DFT results

CH5PO3N2 (space group P-1, no. 2) by HSE06+D3 -> net magnetization 0.00 μ_B/atom
Co3Ni5 (space group P2/m, no. 10) by r²SCAN -> net magnetization 1.15 μ_B/atom
perovskite TbVO3 (space group Pnma, no. 62) by r2SCAN+rVV10 (remark: 4f moments left out) -> net magnetization 0.00 μ_B/atom
K4HfO4 (space group P-1) by r²SCAN -> net magnetization 0.00 μ_B/atom
TaCd8Zn7Si16P32 (space group I-4, no. 82) by r²SCAN (remark: the magnetic order is undecided) -> net magnetization 0.02 μ_B/atom
MgIr6Al5 (space group Immm, no. 71) by r²SCAN -> net magnetization 0.00 μ_B/atom
HfZrN2 (space group R-3m) by r²SCAN -> net magnetization 0.00 μ_B/atom
Hf2ZrIrN (space group Cmcm) by r2SCAN+rVV10 -> net magnetization 0.00 μ_B/atom
β-Y5Mg24 by r²SCAN -> net magnetization 0.00 μ_B/atom
B2 LaIn by GGA-PBEsol -> net magnetization 0.00 μ_B/atom
Fe6AlGe (space group P4/mmm, no. 123) by r²SCAN -> net magnetization 1.84 μ_B/atom
RbTiWO5F (space group Ima2) by r²SCAN -> net magnetization 0.00 μ_B/atom
RhAl15Bi8As8 (space group C2, no. 5) by r2SCAN+rVV10 -> net magnetization 0.00 μ_B/atom
Ba3Lu4O9 (space group R3, no. 146) by HSE -> net magnetization 0.00 μ_B/atom
BaMn23F48 (space group P1, no. 1) by r2SCAN+U -> net magnetization 0.07 μ_B/atom
Al2CTe (space group I-42d, no. 122) by HSE -> net magnetization 0.00 μ_B/atom